Computed values

[r2SCAN] B substitutional for Si at the C11b WSi2 (211) twin boundary, solute swapped for a Si atom 2.0 Å from the plane of the boundary, one per 0.85 nm² of boundary area (remark: not checked against measurements): segregation energy relative to a substitutional site in bulk WSi2 (negative = favorable segregation) = -0.16 eV